First-principles data

Compound; Space group; System; Method; Remark; Result
single rhenium atom on the (111) face of platinum; -; -; r2SCAN+rVV10; "this method missed its lab check on metal adatoms; the program warned about an electronic state"; energy change on adsorbing an isolated atom on the surface (negative if bound) -5.213 eV
tetragonal (P42/nmc) Hf0.5Zr0.5O2 with Ce on 12.5% of the cation sites; -; clamped to the polar phase's (111) plane at -2% biaxial strain, in its own lowest orientation, one quasi-random Hf14Zr14Ce4O64 cell; HSE06 on r2SCAN+rVV10 geometries; "the same calculation in r2SCAN+rVV10 missed its lab check; the tetragonal cell is distorted, and is tetragonal only on average"; energy above the polar Pca2_1 film 7.0 meV per formula unit
amorphous In-Ga oxide (In:Ga = 1:5); -; "O atom (bonded to 1 In and 2 Ga; 3.79 Å from the defect) at an O vacancy (charge 0; the missing O was bonded to 1 In and 2 Ga; nearest metals In at 1.4 Å, Ga at 1.5 Å, Ga at 2.5 Å, In at 3.4 Å and Ga at 3.6 Å)"; HSE06 on r2SCAN geometries; "such values missed their lab check; a learned potential made the glass"; C_Q (e²qQ/h) of ¹⁷O 5.17 MHz
orthorhombic ZnMgO2; Pmc21, No. 26; substitutional Zr impurity at the Zn site, ordered alloy, at the chemical-potential limit that minimizes the defect formation energy, μ_Zr = -4.68 eV and μ_Zn = 0 eV referenced to the elements; r2SCAN with HSE06 band edges; "the host itself is unstable; the chemical potentials are unsure; an unsure finite-size correction; not checked against measurements"; "ΔE_f(q = +2) with the Fermi energy at the VBM -4.13 eV; formation energy with the Fermi level at midgap -0.27 eV"
amorphous 3:2:1 indium-gallium-zinc oxide; -; "O atom (neighbours Ga at 1.87 Å (which has 4 O), Zn at 1.91 Å (3 O), In at 2.18 Å (5 O), In at 2.48 Å (6 O); 2.47 Å from the defect) at an O vacancy (charge +2; the missing O was bonded to 2 In, 1 Ga and 1 Zn; nearest metals In at 2.3 Å, In at 2.3 Å, Ga at 2.3 Å, Zn at 2.4 Å and Ga at 3.6 Å), broadened by 1 eV, energy scale aligned to the experimental peak of ZnO"; LAK with a full core hole on r2SCAN geometries; "not checked against measurements; a learned potential made the glass; includes a lasting rearrangement of the glass"; "cross section at the 1st of 2 maxima in the O K-edge NEXAFS spectrum 1.47 Mb; oxygen K-edge photoabsorption cross section at peak 2 of 2 0.70 Mb"
oxygen vacancy with incorporated nitrogen near the interface between amorphous ZrO2 and the amorphous Al2O3 beneath it; -; 0.1 Å from interface 1 on the amorphous Al2O3 side; HISS; "one site in one model; the defect moves or rebonds away from this site; a lower structure may be missing; an unsure charge correction; its depth differs with its charge; not checked against measurements"; binding energy with respect to atomic N (positive = exothermic binding) at E_F = E_V of amorphous ZrO2 8.28 eV
wurtzite-phase Al0.75Y0.25N (0001) layer between two grounded Ta-terminated TaC (111) contacts; -; 8-cation-plane alloy slab with ordered zigzag chains of the minor cation, TaC in the NaCl structure epitaxially strained to the slab, atomically abrupt contacts, no domain walls; r2SCAN+rVV10; "not checked against measurements; the electrode is strained by up to 6.2%"; "zero-field P_z of the mid-film structure (layered hexagonal reference) 115.3 μC/cm²; dielectric displacement at the film centre 116.1 μC/cm²; out-of-plane strain at the film center relative to bulk with the same in-plane lattice parameters -0.1 %"
SiH3SiHSiH3_ad on the Si-terminated (112) facet of tetragonal WSi2 in the presence of 9.6 preadsorbed silicon atoms per nm²; -; simulation cell of 1.24 nm² in the surface plane; RPBE//rev-vdW-DF2; "the same calculation in rev-vdW-DF2 missed its lab check on clean surfaces; the surface itself rearranges"; "energy of formation from SiH4(g) and H2(g) -0.06 eV; E_ads − E_ads(clean surface), positive if weaker 0.25 eV"
Pca2₁ Hf0.5Zr0.5O2 with 6.25% Er on cation sites, compensated by vacancies on 1.56% of O sites; -; ε = 0% (biaxial), (111) film, Hf15Zr15Er2O63 SQS supercell, uniform P reversal, spacer and polar layers trading places; r2SCAN; not checked against measurements; "energy barrier to polarisation reversal, ΔE_b 47.8 meV per formula unit; end-point energy difference of the switching path (final minus initial) at fixed dopant arrangement 14.9 meV per formula unit; spontaneous polarization P_s (half the switched charge along c) 47.0 μC/cm²"
V_As defect in the interface region of HfO2 on GaAs(110); -; site 0.9 Å inside GaAs from interface 1, where the upper (110) face of GaAs meets HfO2, with 3 Ga and 1 Hf nearest neighbours; TASK; "one site in one model; a metastable level in HSE06; the same calculation in HSE06 missed its lab check"; trap energy E_T − E_V for the +3/+2 transition, with respect to the GaAs valence band 0.03 eV
chlorinated α-Al2O3 (0001), terminal Cl at 5.1 nm⁻², bridging OH at 5.1 nm⁻²; -; "N atom (in C4H12NSi; bonded to 2 C and Si, and to Al of the surface) of the adsorbed product of the step O-H* + SiH2(NEt2)2 → O-SiH2(NEt2)* + HNEt2, surface concentration Γ = 0.73 nm⁻²"; r2SCAN+rVV10; the product may have lower forms; "bond distance R(N–C) 1.51 angstrom; bond distance R(N–Si) 1.85 angstrom; bond length between adsorbate N and surface Al 1.99 angstrom; height z (z = 0 at the top heavy atom of the adsorbate-free surface) -0.4 angstrom"
(101) face of alpha-cristobalite SiO2 with 2.4 O-bound trimethylsilyl groups and 2.4 OH groups per square nanometre; -; "C atom (in C7H6O; bonded to H and 2 C; one of 5 alike) of reacted benzaldehyde (turned into C8H9O (with CH3 from the slab, on Si)), surface concentration Γ = 0.61 nm⁻²"; HSE06 ΔSCF on r2SCAN+rVV10 geometries; "not checked against measurements; one of several forms of this termination; other products may be lower"; core-level C 1s binding-energy shift (relative to C bonded to H and 2 C in gaseous benzaldehyde, a mean over 5 such atoms) -1.64 eV
SiH3Cl* → SiH2Cl* + H* on Si-terminated C54-TiSi2(111) with 8.8 Br/nm² preadsorbed; -; simulation cell of 1.36 nm² in the surface plane; r2SCAN+rVV10//rev-vdW-DF2; "the same calculation in rev-vdW-DF2 missed its lab check on clean surfaces' barriers; the layer has a lower arrangement that the search missed; the barrier may be too high, as the path starts above the reactants' lowest state; the surface itself rearranges; counts from the reactant's rearranged layer; the top may be too high, as its layer is in a higher form than the reactant's; the search may have missed a lower arrangement of the layer; may include a further rebuilding of the surface; the layer is metastable"; apparent activation energy relative to the gas-phase reactant 1.84 eV
entrance-channel complex of the gas-phase Sn(OH)Cl + H2O → Sn(OH)2 + HCl protolysis; -; singlet state; ωB97X-D3(BJ); -; "scissile Sn–Cl bond distance 2.41 angstrom; Mayer bond order of the Sn–Cl bond broken in the reaction 0.85; scissile H–O bond distance 0.97 angstrom; Mayer bond order of the H–O bond broken in the reaction 0.95; Sn-O internuclear distance for the bond formed in going from reactants to products 2.41 angstrom; Mayer bond index of the Sn-O bond that the reaction creates 0.32"
*Al(Me-amd)Cl → *AlCl + *Me-amd on RuAl(110) (Al/Ru termination); -; Me-amd: N,N'-dimethylacetamidinate; r2SCAN+rVV10//rev-vdW-DF2; "this method puts whole depositions too far uphill; the slab's lower magnetic state isn't used"; reaction energy E_rxn, non-interacting separate adsorbates 0.07 eV
a shorted capacitor of wurtzite AlN (0001) between Pt(111) electrodes; -; 8 cation planes thick, fcc Pt strained to fit the film, abrupt single-domain model, with 1/3 N added for each outermost cation at its top interface, polarized toward the top interface; r2SCAN+rVV10; not checked against measurements; mean out-of-plane polar cation–anion off-centring in the bulk material 0.59 angstrom
amorphous In-Ga-Zn oxide (In:Ga:Zn = 1:3:6); -; "O atom (bonded to 3 Zn; 3.86 Å from the defect) at interstitial H (charge +1; as a hydroxyl; nearest metals Zn at 2.5 Å, Zn at 2.5 Å, Zn at 2.6 Å, Ga at 3.1 Å and In at 3.6 Å)"; HSE06 on r2SCAN geometries; "such values missed their lab check; a learned potential made the glass; includes a lasting rearrangement of the glass"; C_Q (e²qQ/h) of ¹⁷O 4.23 MHz
reaction Ti(cyclo[CCHCHCHCHCH])(C6H6)* → Ti(C6H6)* + cyclo[CCHCHCHCHCH]* on Si-terminated TiSi(210) (axes b < c < a); -; -; harmonic transition-state theory on optB88-vdW//rev-vdW-DF2; "the same calculation in rev-vdW-DF2 missed its lab check on barriers; the saddle has no imaginary mode on a rigid slab"; 300 °C reverse rate constant per site at unit coverages, log10(k/s⁻¹) 7.8
dissociation of adsorbed H2 into 2 H adatoms on the Si-terminated Mo5Si3(110) surface; -; -; rev-vdW-DF2; not checked against measurements; reaction energy E_rxn, non-interacting separate adsorbates -1.01 eV
one Sc atom on suspended single-layer 1H-TaS2 with one O substituting for S on the upper side; -; -; rev-vdW-DF2; the same calculation in r2SCAN+rVV10 missed its lab check; "E_b at the lowest-energy site, relative to the free atom (positive = bound) 6.93 eV; E_TS − E_free atom for penetration through the sheet -2.91 eV; ΔE at the most stable site vs. bulk Sc -2.81 eV; E_f of the penetration transition state (μ_Sc = bulk Sc) 1.21 eV; lowest-energy-site energy with respect to an adatom on the pristine monolayer -0.53 eV; transition-state energy for passing through the sheet, relative to an adatom on the pristine sheet 3.50 eV"
dangling Si bond with mixed Si2O back-bonding and added S, near the interface of HfO2/SiO2 on Si(001); -; d = 0.6 Å into Si, interface 1: upper Si(001)/SiO2; HISS; "one site in one model; one charge is only metastable; a lower structure may be missing; the passivant also bonds to other atoms; a nearby site is lower; a lower state of another sort isn't counted; its rebonding leaves an atom further out short of a bond; the same calculation in HSE06 missed its lab check"; (+1/0) charge transition level above the Si VBM -0.31 eV
amorphous In-Ga oxide (In:Ga = 3:1); -; "Ga atom (bonded to 6 O; 2.41 Å from the defect) at two interstitial H from a split H2 (charge 0; as one H on metal and a hydroxyl; the metals nearest to either H are In at 1.9 Å, In at 2.4 Å, Ga at 2.4 Å, In at 2.5 Å and In at 2.9 Å)"; HSE06 on r2SCAN geometries; "such values missed their lab check; a learned potential made the glass; the sign means little, as η is near 1"; quadrupole interaction constant C_Q of the ⁷¹Ga nucleus 12.6 MHz
cyclo[CH(SiI3)CHCHCHCH]* on ZrSi2(021), Si termination, indexed with c < a < b; -; -; detailed balance with unit sticking on rev-vdW-DF2; this method missed its lab check on binding energies; "log10 of the desorption rate constant in s⁻¹ at 200 °C 2.1; log10 of the desorption rate constant in s⁻¹ at 300 °C 5.2; log10 of the desorption rate constant in s⁻¹ at 400 °C 7.3"
amorphous In2O3; -; O atom (bonded to 4 In at 2.18 to 2.38 Å), defect-free, quenched sample 5; r2SCAN; "such values missed their lab check; a learned potential made the glass"; "C_Q (e²qQ/h) of ¹⁷O 3.96 MHz; EFG asymmetry parameter η 0.20"
monoclinic HfO2; P21/c; N on O's site next to Ta on Hf's site, charge -1, spin 1/2, on the O site with 4 Hf at a mean 2.20 Å, about C1 symmetry, nucleus: O with 2 Hf at 2.03 to 2.12 Å and 1 Ta at 2.09 Å, 2.09 Å from the atom with the most spin; HSE06; the sign means little, as η is near 1; "¹⁷O C_Q -1.41 MHz; EFG asymmetry parameter η 0.98"
product complex of the gas-phase ligand exchange Mo((CH3)3CN)2(N(CH3)2)2 + AlH(CH3)2 → MoH((CH3)3CN)2(N(CH3)2) + Al(N(CH3)2)(CH3)2; -; singlet state; PW6B95-D3(BJ)//ωB97X-D3(BJ); not checked against measurements; ΔH_298 with respect to the isolated reactants -209.4 kJ mol⁻¹
aqueous equilibrium [Ca(H2O)9]²⁺ + C10H12N2O8⁴⁻ ⇌ [Ca(C10H12N2O8)(H2O)2]²⁻ + 7 H2O; -; ligand, in any protonation state: ethylenediaminetetraacetate; LC-ωPBE-D3(BJ)/SMD//B3LYP-D4 with no outer waters; "the same calculation in ωB97M-V/SMD missed its lab check; the method's mean absolute error on like measurements is 10.4 log units"; lg K for complex formation at 25 °C 39.7
ceria (CeO2); Fm-3m, No. 225; interstitial Co; r2SCAN; this charge state isn't settled; r_min(Co–O), charge state q = +5 1.90 angstrom
a-Ga-Zn-O (cation ratio Ga:Zn = 2:1); -; O atom (neighbours Zn at 1.87 Å (which has 4 O), Ga at 1.88 Å (5 O), Zn at 1.95 Å (4 O)), quenched structure 8, no defects; HSE06 ΔSCF on r2SCAN geometries; "not checked against measurements; a learned potential made the glass"; O 1s chemical shift in binding energy, referenced to the average of all O sites in the defect-free film -0.80 eV
wurtzite GaN; P63mc; B on Ga's site next to interstitial Ga, charge 0, spin 1/2, about Cs symmetry, nucleus: B with 1 N at 1.32 Å and 2 Ga at 2.00 to 2.02 Å, part of the defect, 1.32 Å from the atom with the most spin; HSE06; in a test radical the isotropic part was over 25% off the all-electron value; "principal ¹¹B hyperfine coupling constant of smallest magnitude 8.32 MHz; principal ¹¹B hyperfine coupling constant with the second-largest absolute value -40.3 MHz; ¹¹B hyperfine tensor eigenvalue of largest magnitude -45.4 MHz; core-polarization contribution to the ¹¹B isotropic hyperfine coupling constant -20.5 MHz"
3C-SiC; -; interstitial B, q = +3; HSE06 (partly with r2SCAN force constants) + T-matrix; "not checked against measurements; the defect's scattering is probably a little low; a charged defect's resonance can depend on the cell's size"; lowest resonance frequency in phonon scattering from the phase shifts, including broad resonances 12 THz
dissociation of adsorbed (CH3)3CNH2 into adsorbed CH3C(CH2)(CH3)NH2 and H on NH-precovered Ir(111) (7.8 NH per nm²); -; simulation cell of 1.03 nm² in the surface plane; harmonic transition-state theory on optB88-vdW//rev-vdW-DF2; "the same calculation in rev-vdW-DF2 missed its lab check on clean surfaces' barriers; the layer has a lower arrangement that the search missed; the barrier may be too high, as the path starts above the reactants' lowest state; the layer rearranges into a higher form than its reference, and a lower one may exist; may be too fast, as any rise to the separated fragments isn't counted"; "base-10 logarithm of the forward reaction rate constant in s⁻¹ at 200 °C -5.1; base-10 logarithm of the forward reaction rate constant in s⁻¹ at 300 °C -2.1; base-10 logarithm of the forward reaction rate constant in s⁻¹ at 400 °C 0.0; base-10 logarithm of the reaction probability per incident gas molecule at 300 °C, if not blocked by the layer -12.6"